compound	symmetry	method	B_0 [GPa]
Ba2Ge4Te3Se7	Cc	r2SCAN+rVV10	29
Al3Ge2Sb3	R3m	DFT-r2SCAN	57
V6CoAl	Pm-3	DFT-r2SCAN	199
SnAs2S2	R-3m	r2SCAN+rVV10	33
NaNbO2	P63/mmc	r2SCAN+rVV10	167
ScAlBr6	R3	r2SCAN+rVV10	18
MgCu5Cd4	P4/mmm	DFT-r2SCAN	98
Zr4O5N2	C2/c	DFT-r2SCAN	223
Cs2Ge2O3	I213	r2SCAN+rVV10	34
Lu2CrTh3O12	Cm	DFT-r2SCAN	121
Ca2LuS3	P-3m1	DFT-r2SCAN	75
MnSnGeO6	P42nm	r2SCAN+U	231
TiNbB2	Amm2	DFT-r2SCAN	244
SbP	Pnma	r2SCAN+rVV10	31
PbHfO4	Cmmm	DFT-r2SCAN	183
SmGaSb2	C2221	DFT-r2SCAN	66